Computed values

HSE12s predicts that the (110) surface of AgCuSn (F-43m, No. 216) (4.3 Å film) (remark: doubtful: it includes the strain energy of another functional's geometry) has a surface energy γ of 0.8 J m-2.
MS-PBEl predicts that a neutral Vac_Mo center in Mo6PtGa (Pm-3, No. 200) (32-atom cell) has a N(E) within ~0.4 eV of E_F of 0.744 states/eV per atom.
HSE06 predicts that the (100) surface of ScAu8Ga2 (P-1) (9.9 Å film) (remark: doubtful: it includes the strain energy of another functional's geometry) has a surface energy γ of 0.9 J m-2.
HSE06 predicts that the (10-10) surface of CaCd2 (P63/mmc) (5.1 Å film) (remark: doubtful) has a N(E) within ~0.2 eV of E_F of 0.595 states/eV per atom.